Computed values

Task: estimate the DFT-HSE06 result for a regular Si-O bond near the interface of SiO2 on the polar faces of 4H-SiC (1.7 Å into the amorphous SiO2 from interface 1, the Si face, (0001), of 4H-SiC against SiO2, total charge 0, reaction: Si-O + H2 → Si-H + H-O) (remark: one path at one site in one model; not checked against measurements).
Answer: energy of the reaction-path starting point relative to the neutral site and H₂ at infinite separation 0.73 eV, ETS − E(site⁰) − E(H₂, gas) 3.70 eV and final-state energy, EFS, with the bare neutral site and H₂ in the gas phase as the energy zero 2.49 eV

Q: What does r2SCAN+rVV10 give for an O vacancy near the interface of Al2O3 on Ge(001) (0.4 Å into the amorphous Al2O3 from interface 1, the upper (001) face of Ge against Al2O3, total charge 0, reaction: among the atoms of the O vacancy + H2, a step that breaks Ge-H, Ge-H and Al-O and forms Ge-H, Ge-H, Ge-O, O-Al, Al-O and Al-H) (remark: one path at one site in one model; not checked against measurements)?
A: The energy of the reaction-path starting point relative to the neutral site and H₂ at infinite separation is 0.42 eV and the final-state energy, EFS, with the bare neutral site and H₂ in the gas phase as the energy zero is 0.83 eV.

Q: What does DFT-r2SCAN give for O vacancy near the amorphous HfO₂/amorphous InGaZnO₄ interface (0.5 Å into the amorphous InGaZnO4 from interface 2, total charge 0, reaction: the O vacancy + H2 → 2 H on its cations) (remark: one path at one site in one model; the H2 is bound to the site; the start is hardly a minimum; the reactants have a lower arrangement; not checked against measurements)?
A: The energy of the reaction-path starting point relative to the neutral site and H₂ at infinite separation is 1.16 eV.

Task: estimate the DFT-HSE06 result for a regular Zn-O bond near the interface of amorphous Al2O3 on amorphous InGaZn4O7 (0.2 Å into the amorphous Al2O3 from interface 1, total charge 0, reaction: Zn-O + H2 → Zn-H + H-O) (remark: one path at one site in one model; not checked against measurements).
Answer: energy of the reaction-path starting point relative to the neutral site and H₂ at infinite separation 0.73 eV, ETS − E(site⁰) − E(H₂, gas) 2.31 eV and final-state energy, EFS, with the bare neutral site and H₂ in the gas phase as the energy zero 1.97 eV

Q: What does HISS give for an O vacancy near the interface of amorphous Al2O3 on amorphous SiO2 (1.2 Å into the amorphous Al2O3 from interface 1, total charge 0, reaction: the O vacancy + H2 → 2 H on its cations) (remark: one path at one site in one model; not checked against measurements)?
A: The energy of the reaction-path starting point relative to the neutral site and H₂ at infinite separation is 1.32 eV, the ETS − E(site⁰) − E(H₂, gas) is 1.63 eV and the final-state energy, EFS, with the bare neutral site and H₂ in the gas phase as the energy zero is -1.25 eV.

Q: What does r2SCAN+rVV10 give for a regular Hf-O bond near the interface of amorphous HfO2 on amorphous InGa3Zn2O8 (1.7 Å into the amorphous HfO2 from interface 1, total charge 0, reaction: Hf-O + H2 → Hf-H + H-O) (remark: one path at one site in one model; not checked against measurements)?
A: The energy of the reaction-path starting point relative to the neutral site and H₂ at infinite separation is 0.23 eV, the ETS − E(site⁰) − E(H₂, gas) is 1.53 eV and the final-state energy, EFS, with the bare neutral site and H₂ in the gas phase as the energy zero is 0.87 eV.

Q: What does HISS give for a normal As-As bond close to the interface between Al₂O₃ and the As-terminated In₀.₅Ga₀.₅As(001) surface (1.2 Å into the In0.5Ga0.5As from interface 1, the upper As-terminated (001) face of In0.5Ga0.5As against Al2O3, total charge 0, reaction: among the atoms of As-As + H2, a step that breaks As-As and H-H and forms As-H and As-H) (remark: one path at one site in one model; not checked against measurements)?
A: The energy of the reaction-path starting point relative to the neutral site and H₂ at infinite separation is 0.18 eV and the final-state energy, EFS, with the bare neutral site and H₂ in the gas phase as the energy zero is 0.51 eV.

Task: estimate the HISS result for an O vacancy near the amorphous-Al₂O₃/bixbyite-In₂O₃(001) interface (0.0 Å into the bixbyite In2O3 from interface 1, total charge 0, reaction: the O vacancy + H2 → 2 H on its cations) (remark: one path at one site in one model; not checked against measurements).
Answer: energy of the reaction-path starting point relative to the neutral site and H₂ at infinite separation 0.23 eV, ETS − E(site⁰) − E(H₂, gas) 1.16 eV and final-state energy, EFS, with the bare neutral site and H₂ in the gas phase as the energy zero -0.01 eV

Q: What does HISS give for host In-O bond close to the interface of an amorphous HfO₂ film on amorphous InGaZn₄O₇ (0.7 Å into the amorphous InGaZn4O7 from interface 2, total charge 0, reaction: In-O + H2 → In-H + H-O) (remark: one path at one site in one model; not checked against measurements)?
A: The energy of the reaction-path starting point relative to the neutral site and H₂ at infinite separation is 0.16 eV, the ETS − E(site⁰) − E(H₂, gas) is 1.72 eV and the final-state energy, EFS, with the bare neutral site and H₂ in the gas phase as the energy zero is 0.14 eV.

Task: estimate the DFT-HSE06 result for an O vacancy near the interfaces of HfO₂ over SiO₂ on Si(001) (4.5 Å into the amorphous HfO2 from interface 2, the first interface of SiO2 with HfO2, total charge 0, reaction: the O vacancy + H2 → 2 H on its cations) (remark: one path at one site in one model; not checked against measurements).
Answer: energy of the reaction-path starting point relative to the neutral site and H₂ at infinite separation -0.01 eV, ETS − E(site⁰) − E(H₂, gas) 0.29 eV and final-state energy, EFS, with the bare neutral site and H₂ in the gas phase as the energy zero -1.71 eV

Q: What does RPBE give for a regular Al-O bond near the interface of amorphous Al2O3 on β-Ga2O3(-201) (1.7 Å into the amorphous Al2O3 from interface 1, total charge 0, reaction: among the atoms of Al-O + H2, a step that breaks Al-O and forms Al-H) (remark: one path at one site in one model; an end point may not be fully relaxed; the path dips below its start; not checked against measurements)?
A: The energy of the reaction-path starting point relative to the neutral site and H₂ at infinite separation is 2.81 eV.

Q: What does DFT-HSE06 give for a near-interface O vacancy in HfO₂/SiO₂/strained Si₀.₇₅Ge₀.₂₅(001) (in-plane lattice constant of Si) (0.7 Å into the amorphous SiO2 from interface 1, the upper (001) face of Si0.75Ge0.25 against SiO2, total charge 0, reaction: Si-Si + H2 → Si-H + H-Si) (remark: one path at one site in one model; the reactants have a lower arrangement; not checked against measurements)?
A: The energy of the reaction-path starting point relative to the neutral site and H₂ at infinite separation is 0.47 eV.

Task: estimate the DFT-r2SCAN result for an O vacancy near the interface of SiO2 on Si0.75Ge0.25(001) strained to Si (2.0 Å into the amorphous SiO2 from interface 1, total charge 0, reaction: Si-Si + H2 → Si-H + H-Si) (remark: one path at one site in one model; may include a change elsewhere in the stack; the reactants have a lower arrangement; not checked against measurements).
Answer: energy of the reaction-path starting point relative to the neutral site and H₂ at infinite separation 0.21 eV

Q: What does DFT-HSE06 give for host Al-O bond close to the interface of an amorphous Al₂O₃ film on amorphous InGa₃Zn₂O₈ (0.8 Å into the amorphous Al2O3 from interface 2, total charge 0, reaction: Al-O + H2 → Al-H + H-O) (remark: one path at one site in one model; not checked against measurements)?
A: The energy of the reaction-path starting point relative to the neutral site and H₂ at infinite separation is 1.03 eV, the ETS − E(site⁰) − E(H₂, gas) is 1.34 eV and the final-state energy, EFS, with the bare neutral site and H₂ in the gas phase as the energy zero is 1.15 eV.

Q: What does HISS give for a regular Si-O bond near the interface of SiO2 on the polar faces of Al0.25Ga0.75N (1.6 Å into the amorphous SiO2 from interface 1, the metal face, (0001), of Al0.25Ga0.75N against SiO2, total charge 0, reaction: Si-O + H2 → Si-H + H-O) (remark: one path at one site in one model; may include a change elsewhere in the stack; not checked against measurements)?
A: The energy of the reaction-path starting point relative to the neutral site and H₂ at infinite separation is -0.11 eV, the ETS − E(site⁰) − E(H₂, gas) is 1.13 eV and the final-state energy, EFS, with the bare neutral site and H₂ in the gas phase as the energy zero is -0.50 eV.

Q: What does r2SCAN+rVV10 give for an ordinary silicon-silicon bond near the boundary between nitridated SiO₂ and the Si(001) surface (1.2 Å into the Si from interface 1, total charge 0, reaction: Si-Si + H2 → Si-H + H-Si) (remark: one path at one site in one model; not checked against measurements)?
A: The energy of the reaction-path starting point relative to the neutral site and H₂ at infinite separation is -0.07 eV, the ETS − E(site⁰) − E(H₂, gas) is 2.09 eV and the final-state energy, EFS, with the bare neutral site and H₂ in the gas phase as the energy zero is 0.93 eV.